Computed values

the reaction HBr* → Br* + H* on Mo(321) precovered with 7.2 Br per nm², 1.11 nm² cell by harmonic transition-state theory on optB88-vdW//rev-vdW-DF2 (remark: the same calculation in rev-vdW-DF2 missed its lab check on clean surfaces' barriers; any barrier to entering the layer is left out; the saddle is mainly another motion than the bond's breaking) -> base-10 logarithm of the reaction probability per incident gas molecule at 300 °C, if not blocked by the layer -0.8
reaction chd* → cyclo[CH2CHCHCHCHCH]* + H* on Rh(111) precovered with 1.9 (Cp) per nm², 1.57 nm² cell, chd: 1,3-cyclohexadiene by harmonic transition-state theory on r2SCAN+rVV10//rev-vdW-DF2 (remark: the same calculation in rev-vdW-DF2 missed its lab check on clean surfaces' barriers; any barrier to entering the layer is left out; the slab's lower magnetic state isn't used; may be too fast, as any rise to the separated fragments isn't counted) -> base-10 logarithm of the reaction probability per incident gas molecule at 300 °C, if not blocked by the layer 0.0
the reaction (CH3)3CNH2* → CH3C(CH2)(CH3)NH2* + H* on Ru(0001) precovered with 1.3 dmbd per nm², 1.59 nm² cell, dmbd: 2,3-dimethylbutadiene by harmonic transition-state theory on rev-vdW-DF2 (remark: this method missed its lab check on clean surfaces' barriers; any barrier to entering the layer is left out; may be too fast, as any rise to the separated fragments isn't counted) -> base-10 logarithm of the reaction probability per incident gas molecule at 300 °C, if not blocked by the layer 0.0
surface reaction O2(a) → 2 O(a) on iridium (211) precovered with 1.6 hfac per square nanometre, 1.82 nm² cell, hfac: hexafluoroacetylacetonate by harmonic transition-state theory on r2SCAN+rVV10//rev-vdW-DF2 (remark: the same calculation in rev-vdW-DF2 missed its lab check on clean surfaces' barriers; any barrier to entering the layer is left out) -> base-10 logarithm of the reaction probability per incident gas molecule at 300 °C, if not blocked by the layer 0.0